Computed values

crystal & system & functional & remark & segregation energy from a substitutional site in bulk NiSi (negative if bound) [eV] \\
\hline
Co substituting for Si at the (110) twin boundary in MnP-type NiSi & substituting for Si 0.3 Å from the boundary plane, one solute atom per 0.68 nm² & r²SCAN & not checked against measurements; the solute relaxes over 1 Å off that site & -0.29 \\